{"compound": "monoclinic terbium niobate(11-1) surface", "space_group": "C2/c", "system": "top layer O, then Tb", "method": "r²SCAN", "remark": "4f levels left out", "direction-averaged surface stress (tensile positive) [N/m]": 0.9}